DFT results

compound, system, functional, remark, As 3d5/2 BE shift from As with 3 bonded H neighbors in AsH₃ vapor [eV]
adsorbate-free Si(100) with buckled Si-Si dimers in a p(2×2) arrangement, "As atom (bonded to 3 H, and to Si of the surface) of intact adsorbed AsH3, surface coverage 0.85 nm⁻²", HSE06 ΔSCF on r2SCAN+rVV10 geometries, "not checked against measurements; at best metastable, as a reacted form is lower", -0.24